DFT results

[WF₅(H₂O)]- in aqueous media, octahedral, S = 1 by B3LYP-D4/C-PCM with no outer waters => shortest bond length from W to F 1.962 Å, longest bond length from W to F 2.003 Å, bond length from W to water 2.199 Å